Compound & Space group & Method & ΔH$_{f}$ [eV/atom] \\
\hline
SrZn2P2 & P-3m1 & r²SCAN & -0.84 \\